Within ωB97M-V/C-PCM//B3LYP-D4, HF-mediated Sn–O bond scission in the SnO2 model cluster Sn(OH)3-OSn(OH)3 in water (with 4 extra explicit water molecules and 1 M etchant, route where the new group first attaches to the metal) (remark: this method missed its lab check; includes the metal's uptake of water; the metal may hold too few waters; forms with a further bridge, which can be much lower, were left out) is found to have a Gibbs free energy of the reactant complex relative to the separated reactants at 25 °C of -109.3 kJ/mol, a G_rel of the Sn–F bond-forming, H-transfer transition state TS1 (25 °C, zero at separated reactants) of -73.6 kJ/mol, a Gibbs energy with respect to the infinitely separated reactants of the intermediate with the bond intact and a new group other than water coordinated to the metal at 25 °C of -142.8 kJ/mol, a ΔG‡(TS2) with respect to the separated reactants for Sn–O bond scission at 25 °C of -80.0 kJ/mol and a G(product complex) − G(separated reactants) at 25 °C of -93.9 kJ/mol.
Within r²SCAN+rVV10, a vacuum-separated HfO2 (011) slab containing 8 cation planes and constructed from the non-centrosymmetric orthorhombic structure (space group Pca2_1) (P ∥ c, OH⁻(ads) on the P+ face and H⁺(ads) on the P− face, 2 of each per 37 Å² cell) (remark: not checked against measurements; it may have no barrier to the lower form; only metastable) is found to have an average M–O_3c bond length on the positive polar face of 2.11 Å, an average Bader charge of 3-fold coordinated O on the positive polar surface of -1.30 e, an average bond length of OH coordinated to 2 cations on the positively polarized surface of 2.25 Å and an average net Bader charge of 2-fold cation-coordinated OH at the positive polar surface of -0.71 e.
Within LAK on r²SCAN geometries, an O atom (bonded to 1 In, 1 Ga and 1 Zn at 1.83 to 2.08 Å) in amorphous In-Ga-Zn oxide (In:Ga:Zn = 1:3:2) (defect-free, quenched sample 4) (remark: such values missed their lab check; a learned potential made the glass) is found to have a ¹⁷O quadrupole coupling C_Q (eQV_zz/h) of 4.03 MHz.
heavily gallium-doped 3C-SiC (F-43m) with 0.926% silicon-site substitution (4.5×10²⁰ cm⁻³) (periodic neutral impurities, r2SCAN lattice of the undoped host, spin-orbit coupling neglected) was studied in LAK on r²SCAN geometries (remark: not checked against measurements), where its Fermi-surface spectral weight of the unfolded band equals 69 %, its projection of the band onto Ga atoms at the Fermi surface equals 4.3 % and its Fermi-surface band character from the original atom on the dopant site, before substitution equals 0.3 %.